First-principles data

We ran LDA on Co1 Ir2 Zn1 (space group No. 12) (all spins aligned parallel) (remark: doubtful) and found that its volume is 12.7 Å³/atom. When PbSnZnSe3 (space group I4mm) (at 3 GPa) is calculated with HSE06, the volume is 24.6 Å³/atom. We ran TM on CrCo3 (space group Pmmm) (remark: doubtful) and found that its volume is 10.4 Å³/atom. We ran HSE06+D3 on N (space group P63/mmc) (remark: doubtful: two programs disagree under rev-vdW-DF2) and found that its volume is 21.6 Å³/atom.